Computed values

PrNiP2 (I-4m2) by DFT (r2SCAN) (remark: 4f moments left out) => total magnetic moment per atom 0.00 μB/atom
ZrMgSr3O6 (No. 167) by DFT (r2SCAN) => total magnetic moment per atom 0.00 μB/atom
CaIr (Pm-3m) by DFT (PBE) => total magnetic moment per atom 0.00 μB/atom
SnCuPdIr (No. 216) by DFT (PBE) => total magnetic moment per atom 0.00 μB/atom
RhSbTe (No. 198) by DFT (r2SCAN) => total magnetic moment per atom 0.00 μB/atom
GaZnON (No. 156) by hybrid DFT (HSE06) => total magnetic moment per atom 0.00 μB/atom
MoNbO5Br (No. 4) by r2SCAN+rVV10 => total magnetic moment per atom 0.00 μB/atom
AlHF2 (No. 15) by DFT (r2SCAN) => total magnetic moment per atom 0.00 μB/atom
HgMgNa4F8 (No. 71) by r2SCAN+rVV10 => total magnetic moment per atom 0.00 μB/atom
Cu5TlSe3 (No. 11) by DFT (r2SCAN) => total magnetic moment per atom 0.00 μB/atom
Pa3O4N2Cl (No. 166) by DFT (PBE) => total magnetic moment per atom 0.00 μB/atom
NiPrH2 (No. 63) by DFT (r2SCAN) (remark: 4f moments left out; the magnetic order is undecided) => total magnetic moment per atom 0.00 μB/atom
Ba2Si (No. 62) by DFT (r2SCAN) => total magnetic moment per atom 0.00 μB/atom
ordered CoGa0.5Al0.5 (No. 225) by DFT (r2SCAN) => total magnetic moment per atom 0.00 μB/atom
Ti2CP2 (R-3m) by DFT (r2SCAN) => total magnetic moment per atom 0.00 μB/atom
Cr3O2Cl2 (No. 12) by r2SCAN+U+rVV10 (remark: the magnetic order is undecided) => total magnetic moment per atom 0.57 μB/atom
Al2Tc2GeSi (No. 5) by DFT (r2SCAN) => total magnetic moment per atom 0.00 μB/atom
Ba3Mo4Ru2P6 (I4/mmm) by DFT (PBE) => total magnetic moment per atom 0.00 μB/atom
In7Pt3 (No. 229) by DFT (PBE) => total magnetic moment per atom 0.00 μB/atom
K3YV2O8 (P-3m1) by DFT (r2SCAN) => total magnetic moment per atom 0.00 μB/atom
CoThP (No. 62) by DFT (r2SCAN) => total magnetic moment per atom 0.00 μB/atom
Al5SrCsGe (No. 129) by r2SCAN+rVV10 => total magnetic moment per atom 0.00 μB/atom
RhTbSi3 (No. 107) by DFT (r2SCAN) (remark: 4f moments left out) => total magnetic moment per atom 0.00 μB/atom
ZnPdY2 (No. 225) by DFT (PBEsol) => total magnetic moment per atom 0.00 μB/atom
LaSbSe (No. 139) by r2SCAN+rVV10 => total magnetic moment per atom 0.00 μB/atom
Ba2AuAl (Amm2) by DFT (r2SCAN) => total magnetic moment per atom 0.00 μB/atom
α-quartz-type GaAsO4 by DFT (r2SCAN) => total magnetic moment per atom 0.00 μB/atom
ZrSiSe (No. 129) by DFT (r2SCAN) => total magnetic moment per atom 0.00 μB/atom
SnAgSr (No. 62) by DFT (PBE) => total magnetic moment per atom 0.00 μB/atom
rock-salt CrN by DFT (r2SCAN) => total magnetic moment per atom 0.00 μB/atom
Sc2Mo3Ge4 (Pnma) by DFT (r2SCAN) => total magnetic moment per atom 0.00 μB/atom
Pd7Gd3P4 (No. 12) by DFT (r2SCAN) (remark: the magnetic order is undecided) => total magnetic moment per atom 0.00 μB/atom